LAK on r²SCAN geometries run on amorphous Ga-Zn-O with Ga:Zn = 5:1, Ga atom (bonded to 4 O at 1.82 to 1.92 Å), no defects, quench #5 (remark: such values missed their lab check; a learned potential made the glass) finished: NQCC C_Q for Ga-71 = 19.1 MHz